First-principles data

Within r2SCAN+rVV10, tetrakis(ethylmethylamido)hafnium adsorbed on amorphous HfO2 with 6.7 OH per nm² (1.19 nm² cell) (remark: crowded by its periodic images; includes a rearrangement of the surface; one patch of a glass that a learned potential made) is found to have an adsorption entropy ΔS_ads at 250 °C and 1 bar, harmonic approximation of -296 J/(mol K).